Calculated properties

According to DFT (r2SCAN), rhombohedral Ca₃Ni₇B₂ (space group R3̄m, #166) has a net magnetic moment μ of 0.0 μ_B/atom.
At the DFT (r2SCAN) level, a neutral vacant palladium site in MgCu2-type BaPd₂ (Pd-rich) shows a formation energy of 1.6 eV.
According to DFT (r2SCAN), the (101̄4) surface of rhombohedral Li₃Ga₇ (space group R3̄m, #166) has a surface formation energy of 0.4 J/m².
At the DFT (r2SCAN) level, tetragonal FeCuSb (space group P4/nmm, #129) shows an E_f of 0.0 eV per atom.
At the DFT (PBEsol) level, orthorhombic KSn₃Te₄ (space group Cmmm, #65) shows a V/N of 32 Å³/atom.
At the DFT (r2SCAN) level, tetragonal SrLa₂Fe₆Si₆ (space group I4/mmm, #139) shows a theoretical density of 5.56 g/cm³, a formation energy with respect to competing phases of 57 meV per atom, a cohesive energy per atom of 4.78 eV per atom and a DOS at EF of 0.48 per eV per atom.
At the hybrid DFT (HSE06) level, rhombohedral K₃SmBr₆ (space group R3, #146) (remark: 4f levels left out) shows a calculated Eg^dir of 5.81 eV and a calculated band gap including spin-orbit coupling of 5.62 eV.
According to r2SCAN0, triclinic Y₁₆Al₁₅RhO₄₈ (space group P1̄, #2) has a V/N of 10 Å³/atom.
According to DFT (r2SCAN), orthorhombic ZrNiHg (space group Cmcm, #63) has a shear elastic modulus of 45 GPa and an elastic modulus (E) of 120 GPa.
At the r2SCAN, against HSE06's band edges level, an interstitial cobalt atom in cubic Mg₂Si (magnesium silicide) (space group Fm3̄m, #225) shows a donor CTL below the CB minimum of 0.06 eV and an energy separation between the deepest defect level and the nearest band edge of 0.06 eV.
According to DFT (r2SCAN), triclinic Mg₁₆Nb₃₁SbO₉₆ (space group P1, #1) has a net magnetic moment μ of 0.0 μ_B/atom.
At the DFT (r2SCAN) level, the (114) surface of tetragonal Zr₅Hg₂In (space group I4/mmm, #139) shows a WF of 4.1 eV.
At the r2SCAN+rVV10 level, InSn6Te8 (space group R-3) shows an E_f of -0.2 eV per atom.
According to DFT (r2SCAN), triclinic CrZr₃(P₂O₇)₄ (space group P1, #1) has a calculated band gap of 0.5 eV.
According to RPBE, the (101̄7) surface of rhombohedral AgSnSe₂ (silver tin diselenide) (space group R3̄m, #166) has a WF of 4.7 eV.
According to DFT (r2SCAN), orthorhombic CoNi₂ (space group Immm, #71) (remark: 63% if the elements aren't told apart) has a Wulff area fraction of the main facet family of 33 %.
According to r2SCAN+rVV10, the (011̄5) surface of rhombohedral SrMg₆Al₂ (space group R3̄m, #166) has a surface formation energy of 0.7 J/m².
According to DFT (r2SCAN), tetragonal MnPd₄ (space group I4/m, #87) has a theoretical density of 10.69 g/cm³, a formation energy with respect to competing phases of 9 meV per atom, a cohesive energy per atom of 4.22 eV per atom and a DOS at EF of 0.97 per eV per atom.
According to DFT (r2SCAN), the (010) surface of orthorhombic Zn₃V₂O₈ (zinc orthovanadate) (space group Cmce, #64) has a r2SCAN-calculated energy of nondissociative adsorption of H₂ of -0.12 eV.
According to hybrid DFT (HSE06), Sc5C2Br9 (space group P-1) has a calculated Eg^dir of 2.07 eV.
At the DFT (r2SCAN) level, tetragonal Ti₅ZnSb₂ (space group I4/mcm, #140) shows a specific surface energy of the easiest face in its most favourable termination of 1.35 J/m².
At the hybrid DFT (HSE06) level, SrCa3O4 (space group R-3m) shows a calculated Eg^dir of 5.37 eV.
According to hybrid DFT (HSE06), CdSb2O6 (space group P-31m) (remark: or more) has a minimum vertical separation between the two lowest conduction bands near the CBM (HSE06) of 3 eV.
According to DFT (r2SCAN), Ti2NiAl (space group I4/mmm) has a V/N of 15 Å³/atom.